Calculated properties

* the reaction Al(CH3)2* → Al(CH3)* + CH3* on Ru(10-11): harmonic transition-state theory on optB88-vdW//rev-vdW-DF2 (remark: the same calculation in rev-vdW-DF2 missed its lab check on barriers) log10 of the forward rate coefficient in s⁻¹ at 200 °C 12.4, log10 of the forward rate coefficient in s⁻¹ at 300 °C 12.5, log10 of the forward rate coefficient in s⁻¹ at 400 °C 12.5, log10 of the site-normalized backward rate constant in s⁻¹ at unit coverages, 300 °C 5.7
* the reaction Mo(cyclo[CCHCHCHCH])(Cp)* → Mo(Cp)* + cyclo[CCHCHCHCH]* on Mo(321): harmonic transition-state theory on RPBE//rev-vdW-DF2 log10 of the forward rate coefficient in s⁻¹ at 200 °C 10.0, log10 of the forward rate coefficient in s⁻¹ at 300 °C 10.5, log10 of the forward rate coefficient in s⁻¹ at 400 °C 10.9, log10 of the site-normalized backward rate constant in s⁻¹ at unit coverages, 300 °C 11.0